First-principles data

r2SCAN+rVV10 gives MnGeO2 [Cmc21] (-1% biaxial strain in the (010) plane) a largest spin moment on one atom of 4.367 μB, an energy relative to the unstrained cell of 1.700 meV/atom and a mean in-plane stress, positive in tension of -1.676 GPa.
r²SCAN gives Ba2WCuO6 [I4/mmm] (ε_biax = +2% in the (001) plane) a largest spin moment on one atom of 0.696 μB, an energy relative to the unstrained cell of 7.622 meV/atom and a mean in-plane stress, positive in tension of 4.239 GPa.
HSE06 predicts that Hf2MnSe3S3 [Cm] has a largest spin moment on one atom of 3.726 μB.
rVV10 predicts that Hf2SnV2S10 [P-3m1] has a largest spin moment on one atom of 1.169 μB.
HSE06 predicts that Sr3Mn2FeO9 [P3m1] has a largest spin moment on one atom of 3.628 μB.
PBEsol+SOC predicts that MgMnW2O8 [P2] (↑↑ spin arrangement) has a largest spin moment on one atom of 4.275 μB and a largest orbital moment on one atom, in size of 0.011 μB.
EV93 predicts that CeAg2In [Fm-3m] has a largest spin moment on one atom of 0.835 μB. As measured, it has an ordered moment of 0.97 μB (L2_1 (Heusler), for Ce, neutron diffraction).
mBEEF gives VAlO3 [P63/mmc] (spins up-up-down-down) a largest spin moment on one atom of 1.935 μB and an energy relative to the parallel start of 0.144 meV per V atom.
PBE+U gives Ba5Ni2VO10 [I4/mmm] a largest spin moment on one atom of 1.510 μB.
PBE+U gives Sr3Ru2FeO9 [Cmcm] a largest spin moment on one atom of 4.220 μB.
GGA-PBEsol gives CrGaB2O6 [R-3] (+2.25% [0001] uniaxial strain, lateral dimensions fixed) a largest spin moment on one atom of 2.816 μB, a magnetocrystalline anisotropy (positive for an easy axis) of -0.009 meV/atom, a magnetocrystalline anisotropy per volume (positive for an easy axis) of -0.168 MJ/m³, an orbital moment of the most magnetic element of -0.032 μB, an energy relative to the unstrained cell of 3.192 meV/atom and a uniaxial stress, positive in tension of 5.691 GPa.
HSE06 predicts that Gd2CN2O2 [P-3m1] has a largest spin moment on one atom of 6.856 μB.
HSE06 gives VIn2AlO6 [R3] a largest spin moment on one atom of 1.857 μB.
HSE12 gives Tl2CuMnCl6 [C2/m] (↑↑↓ spin order) a largest spin moment on one atom of 4.339 μB.
HSE06 predicts that TiNbV2N4 [P4/mmm] (in the ZrNbV2N4 lattice) has a largest spin moment on one atom of 1.892 μB.
mTASK gives RbCeS2 [R-3m] (+6.75% shear deformation between [11-20] and [0001]) a largest spin moment on one atom of 0.992 μB.